Simulation summary

- cubic GeS [Fm3̄m]: rev-vdW-DF2 energy relative to the Pnma structure 45.54 meV/atom
- PtSi [Fm3̄m]: PW91 (remark: doubtful: it includes the strain energy of another functional's geometry) energy relative to the Pnma structure 342.6 meV/atom
- SrZrO3 [Cmcm]: rigid-ion Morse (force field) energy relative to the Pnma structure 2.60 meV/atom
- tetragonal SrSnO3 [I4/mcm]: PBE energy relative to the Pnma structure 11.63 meV/atom
- cubic BaCl₂ [Fm3̄m]: optB88-vdW (remark: doubtful: it includes the strain energy of another functional's geometry) energy relative to the Pnma structure 19.42 meV/atom
- NiSi [Pmmn]: PBEsol (remark: doubtful: it includes the strain energy of another functional's geometry) energy relative to the Pnma structure 43.76 meV/atom
- MnAs [P63/mmc], started as P63/mmc: PET-OMat-S (machine-learned potential) energy relative to the Pnma structure 42.54 meV/atom
- Al₂SiO₅ [Cmcm]: r2SCAN energy relative to the Pnma structure 105.1 meV/atom
- calcite (CaCO₃): SCAN (remark: doubtful: it includes the strain energy of another functional's geometry) energy relative to the Pnma structure -12.14 meV/atom
- CaF₂ [P4/mmm]: PET-MAD-S 1.6+D3(BJ) (machine-learned potential) energy relative to the Pnma structure 224.6 meV/atom
- Mg₂SiO₄ [P3̄m1], initial structure: C2/m: PBE+D4 (remark: doubtful: it includes the strain energy of another functional's geometry) energy relative to the Pnma structure 274.2 meV/atom
- YAH (YAlO₃): PBE energy relative to the Pnma structure 76.11 meV/atom